Simulation summary

Within r2SCAN+rVV10, CS₂Si₂ (I4̄m2, tetragonal) (temperature: 300) is found to have a lattice thermal conductivity κ_L in the c direction at room temperature from the phonon BTE with the r2SCAN functional of 4.01 W/mK.